DFT results

We ran DFT-PBEsol on rhombohedral Ga₂InScO₆ (R3, rhombohedral) (biaxial ε∥ = +1.5%, (0001) plane) and found that its electron effective mass is 0.29 electron masses.

We ran PET-OMAD-S (machine-learned potential) on tetragonal MoGeSi (I4mm, tetragonal) (under uniaxial strain of +4.5% in the [110] direction, other dimensions fixed) and found that its energy relative to the unstrained cell is 30.48 meV/atom and its uniaxial stress, positive in tension is 14.63 GPa.

We ran GW (G0W0@PBE) on wurtzite CdS (P6₃mc, hexagonal) (+2.4% [0001] uniaxial strain) and found that its computed smallest direct gap is 2.134 eV. Experimentally, unstrained CdS (P63mc) has a band gap of 2.4 eV (bulk).

When NdOBr (P4/nmm) is calculated with HSEsol (remark: not the ground state), the magnetic moment is 1.0 μB per atom.